Computed values

We ran r2SCAN meta-GGA on the (101) BaNd2ZnO5 surface [I4/mcm, no. 140] and found that its surface energy per unit area is 1.22 J/m².